DFT results

| Compound | Symmetry | Functional | Average volume per atom [A^3/atom] |
|---|---|---|---|
| orthorhombic ErGdSe₃ | Pnma | PBE+U | 25 |